## ordered MoS0.5Se1.5 in P-3m1, P-3m1 ordering, 5% unlike pairs
PBE+D3(BJ) results
energy relative to the P3m1 order: 1.490 meV/atom

## ordered Hf0.5Zr0.5N in P-6m2
LAK results
remark: doubtful: it includes the strain energy of another functional's geometry
energy relative to the P3m1 order: 1.116 meV/atom

## AlBP2 in Pmn21
DFT (PBEsol) results
energy relative to the P3m1 order: -76.16 meV/atom

## ordered Sc0.5Al0.5N in Pmc21, Pm ordering, 67% unlike pairs
AM05 results
remark: doubtful: it includes the strain energy of another functional's geometry
energy relative to the P3m1 order: -47.39 meV/atom

## W2SSe3 in P-6m2
GFN1-xTB (tight binding) results
energy relative to the P3m1 order: 2.333 meV/atom

## ordered InAs0.5Sb0.5 in Cc
DFT (PBE) results
energy relative to the P3m1 order: -2.901 meV/atom

## ordered Cd0.5Zn0.5O in Pmc21, Pm ordering, 67% unlike pairs
DFT (PBEsol) results
energy relative to the P3m1 order: -38.44 meV/atom

## Sn2SSe3 in P-3m1, P-3m1 order with 25% unlike pairs
PET-MAD-S 1.6+D3(BJ) (machine-learned potential) results
energy relative to the P3m1 order: 0.535 meV/atom

## W2S3Se in P-3m1, P-3m1 order with 5% unlike pairs
r²SCAN0 results
remark: doubtful: it includes the strain energy of another functional's geometry
energy relative to the P3m1 order: 0.607 meV/atom

## TiVHfN3 in P-3m1, P-3m1 ordering, 0% unlike pairs
DFT (PBE) results
remark: doubtful: it includes the strain energy of another functional's geometry
energy relative to the P3m1 order: 5.181 meV/atom

## Sn2In4Au3 in P-3m1, P-3m1 ordering, 33% unlike pairs
DFT (PBE) results
remark: doubtful: it includes the strain energy of another functional's geometry
energy relative to the P3m1 order: 4.130 meV/atom

## ordered Ga0.625Al0.375N in Cm, Cm ordering, 50% unlike pairs
DFT-LDA results
remark: doubtful: it includes the strain energy of another functional's geometry
energy relative to the P3m1 order: -2.107 meV/atom

## Al2W3TiC2 in P-3m1, P-3m1 ordering, 0% unlike pairs
MACE-MPA-0 (machine-learned potential) results
energy relative to the P3m1 order: 32.00 meV/atom

## ordered HfS0.5Se1.5 in P-3m1, P-3m1 ordering, 12% unlike pairs
PET-MAD-S 1.6+D3(BJ) (machine-learned potential) results
energy relative to the P3m1 order: 0.491 meV/atom

## Hf3TiAl2C2 in P-3m1, P-3m1 order with 0% unlike pairs
DFT (PBE) results
remark: doubtful: it includes the strain energy of another functional's geometry
energy relative to the P3m1 order: 1.433 meV/atom